First-principles data

HfSb2SrTe2 (space group P4mm) was studied in PET-OMat-S (machine-learned potential), where its polycrystalline shear modulus in the Voigt-Reuss-Hill approximation equals 22.21 GPa, its Hill Young's modulus EH equals 57.27 GPa, its second-order elastic constant C11 equals 72.83 GPa, its second-order elastic constant C12 equals 51.88 GPa, its second-order elastic constant C13 equals 21.75 GPa and its second-order elastic constant C33 equals 74.80 GPa.
Within PET-MAD-S 1.6 (machine-learned potential), C2Mo3 (space group P63/mmc) is found to have a cell volume per atom of 12 Å3/atom.
Within PBE, WC-type tantalum mononitride (+0.5% biaxial strain in the (0001) plane) is found to have a softest optical mode frequency at q = 0 (negative if unstable) of 503.6 cm-1.
Within PET-OMat-S (machine-learned potential), Li3CuB4C4 (space group P2/m) (+1.5% uniaxial strain along [001]) is found to have a cell volume per atom of 8 Å3/atom.
Within PBE, CeMg2Si2-type As2BaPd2 (remark: without LO-TO splitting) is found to have a maximum zone-center phonon frequency (no LO-TO splitting) of 207 cm-1.
Al2C3Ti5 MAX phase (-1.5% biaxial strain in the (0001) plane) was studied in PET-MAD-S 1.6 (machine-learned potential), where its strain-induced change in total energy equals 6.240 meV per atom and its avg. in-plane stress (+ = tension) equals -5.067 GPa.
Ba2HfO6Zr (space group P4/mmm) was studied in PBEsol, where its E_f equals -3.4 eV atom⁻¹.
Within r2SCAN, LaP2Pd2 (space group I4/mmm) (+3.6% biaxial strain in the (001) plane) is found to have a D(E) averaged from about 0.2 eV below to about 0.2 eV above EF of 0.309 states/eV per atom, a strain-induced change in total energy of 21.80 meV per atom and an avg. in-plane stress (+ = tension) of 5.310 GPa.